Mn-on-Co substitutional defect at the Σ9 (221)/[1-10] symmetric tilt GB in CoSi2 (fluorite structure), site of lowest segregation energy, one solute atom per 1.27 nm² by r2SCAN meta-GGA (remark: a lower, rearranged form isn't counted) -> shortest Mn-Si distance from the solute 2.31 Å, shortest Mn-Co distance from the solute 2.62 Å, Bader charge of the Mn solute 0.05 e, Hirshfeld magnetic moment of the Mn solute 1.94 μB, Voronoi volume of the Mn solute 12.7 Å³